DFT results

RPBE ΔSCF on r2SCAN+rVV10 geometries predicts that a surface Ir atom (bonded to 9 Ir, and to N of the adsorbate; 0.2 Å above the adsorbate-free surface's top heavy atom) beside intact adsorbed NF3 on pristine Ir(111) (adsorbate coverage of 0.98 per nm²) (remark: its lab check passed, but had no case like this; at best metastable, as a reacted form is lower) has an Ir 4f7/2 core-level binding energy relative to E_F (calibrated against one experimental peak) of 60.77 eV and an Ir 4f7/2 CLS relative to the substrate component of -0.04 eV.